Ba3SiO5(001)/Y3TaO7(010) junction, fit 2 by r2SCAN+rVV10 → work of separation 1.90 J/m², minimum atom–atom distance between film and substrate 2.24 Å, interface dipole potential -3.17 eV